Calculated properties

Calculations on the etch step (*Ge)SiF3 + *Ge-F → *Ge + *Ge + SiF4(g) (SiF4 leaving, with a neighbour's F; once the site has reacted with 2 F2) on Si$_{0.5}$Ge$_{0.5}$(100)-(2×1) with its dimer atoms each bearing one F (initial first coordination shell of one Si: F at 1.56, 1.59, 1.59 Å and Ge at 2.36 Å, in-plane cell area 1.22 nm²) with transition-state theory on HSE06-D3(BJ)//r2SCAN+rVV10 (remark: r2SCAN+rVV10 missed its lab check on barriers; one random arrangement of the alloy) yield a log10 of the rate constant of the barrier-crossing step at 25 °C, with k in s⁻¹ of 2.1, a log10 of the rate constant of the barrier-crossing step at 250 °C, with k in s⁻¹ of 6.7 and a log10 of the rate constant of the barrier-crossing step at 600 °C, with k in s⁻¹ of 9.1.

Calculations on the etch step (*O)2SiF2 + HF(g) + H2O(g) → (*O)SiF3 + *OH + H2O(g) (HF breaking the Si-O back bond, with H2O as the proton's relay; once the site has reacted with 1 HF) on OH-covered amorphous SiO$_{2}$ (4.1 nm⁻²) (reactant-state bonds at one Si centre: r(Si–F) = 1.57/1.57 Å, r(Si–O) = 1.61/1.61 Å, cell area = 1.45 nm²) with transition-state theory on r2SCAN+rVV10 (remark: this method missed its lab check on barriers; one patch of a glass that a learned potential made; one site of one small amorphous model; the surface is metastable, as it has a lower form) yield a log10 of the rate coefficient in s⁻¹ for crossing the activation barrier from the adsorbed state, 25 °C of -0.6, a log10 of the rate coefficient in s⁻¹ for crossing the activation barrier from the adsorbed state, 250 °C of 4.5 and a log10 of the rate coefficient in s⁻¹ for crossing the activation barrier from the adsorbed state, 600 °C of 7.2.

Calculations on the etch step (*Si)(*SiH)2SiH + HF(g) + H2O(g) → (*Si)(*SiH)SiHF + *SiH2 + H2O(g) (HF breaking the Si-Si chain bond, with H2O as the proton's relay) on Si(110), with one H on each top Si atom (1.25 nm² cell) with transition-state theory on rev-vdW-DF2//r2SCAN+rVV10 (remark: r2SCAN+rVV10 missed its lab check on barriers; a lower path may exist) yield a log₁₀[k(25 °C)/s⁻¹] for reaction from the adsorbed complex of -19.2, a log₁₀[k(250 °C)/s⁻¹] for reaction from the adsorbed complex of -6.6 and a log₁₀[k(600 °C)/s⁻¹] for reaction from the adsorbed complex of 0.1.

Calculations on the reaction CH3* + H* → CH4(g) (recombinative desorption) at two neighbouring top atoms (Ga-CH3 and Ga-H) on strained H/GaN(0001) (ε$_{∥}$ = −1.5%, H-covered away from the active site) (fractional H surface coverage 0.75, slab supercell with 1.02 nm² surface area per side) with transition-state theory on HSE06-D3(BJ)//r2SCAN+rVV10 (remark: r2SCAN+rVV10 missed its lab check on barriers) yield a log10 of k in 1/s for the activated step at a temperature of 700 °C of -0.4, a log10 of k in 1/s for the activated step at a temperature of 900 °C of 1.8 and a log10 of k in 1/s for the activated step at a temperature of 1100 °C of 3.5.

With transition-state theory on HSE06-D3(BJ)//r2SCAN+rVV10, we obtain for the etch step (*Ge)(*GeH)2GeF + HF(g) + HF(g) → (*Ge)(*GeH)GeF2 + *GeH2 + HF(g) (HF breaking the Ge-Ge chain bond, with a second HF as the proton's relay) on slab of Ge(110) whose top-layer atoms are each capped with one H (simulation box with 1.36 nm² in-plane area) (remark: r2SCAN+rVV10 missed its lab check on barriers) a log₁₀[k(25 °C)/s⁻¹] for reaction from the adsorbed complex of -27.7, a log₁₀[k(250 °C)/s⁻¹] for reaction from the adsorbed complex of -10.5 and a log₁₀[k(600 °C)/s⁻¹] for reaction from the adsorbed complex of -1.4.

With transition-state theory on RPBE//r2SCAN+rVV10, we obtain for the reaction O-H* + O-MoO2Cl* → (O)2MoO2* + HCl (later ligand exchange; following O-H* + MoO2Cl2 → O-MoO2Cl* + HCl; the grafted Mo is bonded to two O of the surface) on hydroxylated m-HfO$_{2}$(-111), OH_t = 2.3 nm⁻² and OH_br = 2.3 nm⁻² (t = terminal, br = bridging) (slab model with a 1.31 nm² lateral cell) (remark: r2SCAN+rVV10 missed its lab check on barriers; a higher saddle may lie on the way; a lower path may exist; the saddle may be that of another motion) a log10 of k in 1/s for the activated step at a temperature of 100 °C of -27.0, a log10 of k in 1/s for the activated step at a temperature of 200 °C of -18.4, a log10 of k in 1/s for the activated step at a temperature of 300 °C of -12.7 and a log10 of k in 1/s for the activated step at a temperature of 400 °C of -8.7.

With transition-state theory on rev-vdW-DF2//r2SCAN+rVV10, we obtain for the reaction SiCl3CH3(g) → SiCl2CH3* + Cl* (dissociative adsorption) at two neighbouring atoms of a step's edge (bare C and bare C) on otherwise H-covered 4H-SiC(0001) with bilayer steps (2.62 nm² cell) (remark: r2SCAN+rVV10 missed its lab check on barriers; a spin crossing wasn't calculated; its electronic state is in doubt; the saddle may be that of another motion) a lg(k/s⁻¹), adsorbed state → TS, at 1100 °C of 6.9.